First-principles data

compound; space group; case; functional; remark; result
single N-for-O substitution in an amorphous oxide with cation composition In:Ga:Zn = 10:1:1; -; oxygen site, original nearest neighbors: Ga 1.87 Å, In 2.19 Å, In 2.31 Å; HISS; "a learned potential made the glass; not checked against measurements, and a related check on crystals missed; one site in one model"; "O-vacancy filling reaction energy vs. ½N₂ (q_empty = 0, q_filled = -1, EF at CBM, favorable below zero) -0.14 eV; O-vacancy filling reaction energy vs. ½N₂ (q_empty = +2, q_filled = -1, EF at CBM, favorable below zero) 0.27 eV"
pair of neutral Co and Tc atoms in vacuum; -; lowest unrestricted SCF solution located; scalar-relativistic ωB97M-V; unlike r2SCAN's; "net number of unpaired spins at a separation of 0.35 Å 0.00; net number of unpaired spins at a separation of 0.6 Å 2; net number of unpaired spins at a separation of 1.5 Å 0.00; net number of unpaired spins at a separation of 1.8 Å 6"
Al-doped, O-deficient Pca2_1 Hf₀.₅Zr₀.₅O₂ with Al on 6.25% of cation sites and O vacancies on 1.56% (charge-compensating) plus 3.12% (uncompensated) of the O sites; -; fully relaxed, one Hf₁₅Zr₁₅Al₂O₆₁ SQS, uniform switching through the tetragonal P4_2/nmc structure; r2SCAN+rVV10; "this method missed its lab check; real films switch at far lower fields"; "intrinsic switching field from the maximum slope of the energy path, forward 19.8 MV/cm; intrinsic coercive field from max. dE/dP along the path, backward switching 14.2 MV/cm"
aluminium arsenide (AlAs); -; Al-site Hf; r2SCAN with HSE06 band edges; "a further charge may be stable; this method missed its lab check"; "maximum stable charge state 1 e; lowest stable defect charge state 0.00 e"
single Ru adatom on the Mo_0.75Ir_0.25 top layer of Mo(110); -; -; r2SCAN+rVV10; the added element's arrangement is assumed; "shortest distance to an Mo atom at the transition state of the lowest-barrier hop 2.25 Å; adatom height at the transition state of the easiest hop, relative to the clean surface's outermost atom 1.75 Å; Bader charge in the transition state (TS) of the easiest hop -0.42 e; abs(ms) of the adatom from Hirshfeld partitioning, saddle point of the lowest-barrier hop 0.58 Bohr magnetons"
aqueous cleavage of the B-N bond of B(NH2)(OH)-NHB(NH2)2 (a cluster model of boron nitride) by F⁻; -; plus 3 explicit H2O, etchant conc. 1 M, proceeding associatively; ωB97M-V/SMD//B3LYP-D4; this method missed its lab check; electronic energy of the post-reaction complex with respect to the separated reactants -50.3 kJ mol⁻¹
RhSi; Pnma; jump of one host Si atom into a neighboring Si vacancy, 2.66 Å jump with fractional vector -0.37, -0.5, 0.11; r2SCAN + a wind-force scattering model; "this method missed its lab check; may be far off, as the crystal has few carriers; its sign is often wrong in transition metals"; "electron-wind parameter K = ρZ_wind for I ∥ jump vector, counted negative when the wind drives the atom along the electron flow -237 μΩ-cm; electron-wind coefficient K = Z*_wind ρ for current along a (negative for a push along the electron flow) -457 μΩ-cm; electron-wind force coefficient K, Z_wind × ρ, b-axis current (minus sign means driven along the electron flow) 160 μΩ-cm"
alpha-quartz SiO2; P3221; interstitial Na, charge 0, spin 1/2, about C1 symmetry; PBEsol on HSE06 geometries; this charge is never the stable one; "N↑ − N↓ summed over all Na atoms 0.01 electrons; N↑ − N↓ summed over all O atoms 0.44 electrons; N↑ − N↓ summed over all Si atoms 0.55 electrons"
Si substituting for Mo at the coincidence interface of tetragonal MoSi2(110) with N-terminated wurtzite AlN(000-1); -; 4:9 surface-cell coincidence at 0.1° rotation, AlN strained by -2.8% and -3.1%, one antisite atom per 0.71 nm²; DFT (r2SCAN); "not checked against measurements; an idealized interface, with no sites tried inside the AlN"; impurity segregation energy at the most favourable site with respect to a substitutional lattice site in bulk MoSi₂ (negative = exothermic) -5.03 eV
gallium(III) nitride (GaN); -; Ga-site Co, most stable geometry for each charge state; DFT (r2SCAN); not checked against measurements; "P_min (q = 0), lowest principal value of the elastic dipole tensor Pij (P > 0 for expansion) -0.6 eV; median of the three elastic dipole tensor eigenvalues for the defect with charge 0 (positive when the crystal tends to expand) -0.3 eV; P1 in the 0 charge state (elastic dipole principal values ordered P1 ≥ P2 ≥ P3, positive for dilatation of the crystal) 0.7 eV"
gas-phase reaction e + OsO₃F → OsO₃ + F⁺ + 2e; -; -; PBE0-D3(BJ)//ωB97X-D3(BJ); not checked against measurements; thermochemical threshold at 0 K 20.20 eV
monoclinic gallia; -; O-site Se, Wyckoff position 4i, 3-fold coordinated by Ga, average bond length 1.91 Å; DFT (r2SCAN); this charge state isn't settled; "net atomic charge of Se from Bader analysis, defect charge state +6 2.07 e; net atomic charge of Se from Bader analysis, defect charge state +4 1.01 e; net atomic charge of Se from Bader analysis, defect charge state +2 -0.01 e; net atomic charge of Se from Bader analysis, defect charge state 0 -0.87 e"
sinoite (disilicon dinitride oxide); -; Al at an interstitial site, chemical potentials referenced to the elemental phases; rev-vdW-DF2 with HSE06 band edges; "a lower state may be missing; not checked against measurements"; "formation energy (EF = Eg/2) 3.42 eV; most stable charge state with the Fermi level at midgap 1 e"
gaseous FeF(CO)2; -; name: dicarbonylfluoroiron; ωB97M-V//ωB97X-D3(BJ); "a ground state's spin is unsure; spin-contaminated"; anion relaxation energy (E_relaxed − E_neutral geometry) -0.38 eV
β-trisilicon tetranitride; -; defect pair of Si-site C and N-site C, charge 0, spin 1/2, on the N site with 3 Si at a mean 1.73 Å, about Cs symmetry, nucleus: N with 1 C at 1.53 Å and 2 Si at 1.77 Å, 2.51 Å from the atom with the most spin, mean of 2 alike; DD-PBE0 on HSE06 geometries; the sign means little, as η is near 1; CQ(¹⁴N) -4.04 MHz
gaseous RuO2F2; -; name: difluorodioxoruthenium; ωB97M-V//ωB97X-D3(BJ); not checked against measurements; "AIE 11.14 eV; adiabatic electron affinity EA_ad 3.56 eV"